Computed values

## one Co atom on a free-standing 1H-MoTe<sub>2</sub> sheet with an isolated Mo vacancy, adatom binding site, substrate supercell of 62 atoms
HSE06+rVV10 on r2SCAN+rVV10 geometries results
ε<sub>HOMO</sub> relative to E<sub>vac</sub> on the atom's side: -5.03 eV
ε<sub>LUMO</sub> relative to E<sub>vac</sub> on the atom's side: -4.30 eV

## one Ti atom on free-standing pristine monolayer 1T-PtSe2, where it lands, in a periodic sheet of 48 atoms
HSE06+rVV10 on r2SCAN+rVV10 geometries results
ε<sub>HOMO</sub> relative to E<sub>vac</sub> on the atom's side: -5.43 eV
ε<sub>LUMO</sub> relative to E<sub>vac</sub> on the atom's side: -4.42 eV

## Bi single atom on suspended monolayer h-BN with a single V_B defect, adatom binding site, substrate supercell of 71 atoms
HSE06+rVV10 on r2SCAN+rVV10 geometries results
ε<sub>HOMO</sub> relative to E<sub>vac</sub> on the atom's side: -6.13 eV
ε<sub>LUMO</sub> relative to E<sub>vac</sub> on the atom's side: -1.33 eV

## one palladium atom on free-standing monolayer 1H-MoTe<sub>2</sub> with oxygen in place of one tellurium of the upper face, landing site when arriving from above, periodic 63-atom sheet
HSE06+rVV10 on r2SCAN+rVV10 geometries results
ε<sub>HOMO</sub> relative to E<sub>vac</sub> on the atom's side: -5.28 eV
ε<sub>LUMO</sub> relative to E<sub>vac</sub> on the atom's side: -3.79 eV

## one Cu atom on free-standing monolayer 1T-HfS2 with two S vacancies, one in each face and as close as they can be, where it lands, in a periodic sheet of 46 atoms
HSE06+rVV10 on r2SCAN+rVV10 geometries results
ε<sub>HOMO</sub> relative to E<sub>vac</sub> on the atom's side: -5.05 eV
ε<sub>LUMO</sub> relative to E<sub>vac</sub> on the atom's side: -4.77 eV

## Co single atom on suspended monolayer h-BN with a single V_N defect, landing site when arriving from above, periodic 71-atom sheet
HSE06+rVV10 on r2SCAN+rVV10 geometries results
ε<sub>HOMO</sub> relative to E<sub>vac</sub> on the atom's side: -5.50 eV
ε<sub>LUMO</sub> relative to E<sub>vac</sub> on the atom's side: -2.12 eV

## one Sb atom on free-standing monolayer h-BN with a 21.8° tilt boundary of pentagons and heptagons, with N-N bonds, where it lands from above, in a periodic sheet of 96 atoms
HSE06+rVV10 on r2SCAN+rVV10 geometries results
remark: the cell has a second, opposite boundary
ε<sub>HOMO</sub> relative to E<sub>vac</sub> on the atom's side: -5.45 eV
ε<sub>LUMO</sub> relative to E<sub>vac</sub> on the atom's side: -3.15 eV

## single Ti adatom on free-standing monolayer h-BN containing a B monovacancy with its 3 edge atoms substituted by O, adatom binding site, substrate supercell of 71 atoms
HSE06+rVV10 on r2SCAN+rVV10 geometries results
ε<sub>HOMO</sub> relative to E<sub>vac</sub> on the atom's side: -3.47 eV
ε<sub>LUMO</sub> relative to E<sub>vac</sub> on the atom's side: -1.61 eV

## Fe adatom on a free-standing 1T-ZrS<sub>2</sub> monolayer with a nearest-neighbour S divacancy across the layer, one vacancy in the top and one in the bottom face, adatom binding site, substrate supercell of 46 atoms
r2SCAN+rVV10 results
remark: the spin state depends on the k-mesh
ε<sub>HOMO</sub> relative to E<sub>vac</sub> on the atom's side: -5.24 eV
ε<sub>LUMO</sub> relative to E<sub>vac</sub> on the atom's side: -5.08 eV

## one Al atom on free-standing monolayer 1T-HfS2 with two S vacancies, one in each face and as close as they can be, where it lands, in a periodic sheet of 46 atoms
r2SCAN+rVV10 results
remark: the spin state depends on the k-mesh
ε<sub>HOMO</sub> relative to E<sub>vac</sub> on the atom's side: -4.98 eV
ε<sub>LUMO</sub> relative to E<sub>vac</sub> on the atom's side: -4.83 eV

## Pt single atom + 21.8° 5/7 tilt GB (N-N bonds) in free-standing h-BN monolayer, landing site when arriving from above, periodic 96-atom sheet
HSE06+rVV10 on r2SCAN+rVV10 geometries results
remark: the cell has a second, opposite boundary
ε<sub>HOMO</sub> relative to E<sub>vac</sub> on the atom's side: -5.79 eV
ε<sub>LUMO</sub> relative to E<sub>vac</sub> on the atom's side: -2.64 eV

## one Ta atom on suspended single-layer 1H-WSe<sub>2</sub> with two adjacent Se2 double vacancies, each an empty column, adatom binding site, substrate supercell of 77 atoms
HSE06+rVV10 on r2SCAN+rVV10 geometries results
ε<sub>HOMO</sub> relative to E<sub>vac</sub> on the atom's side: -5.00 eV
ε<sub>LUMO</sub> relative to E<sub>vac</sub> on the atom's side: -4.12 eV